DFT results

Nb6MoMn (Fmmm)
functional: PBEsol
volume per atom: 16.3 Å3/atom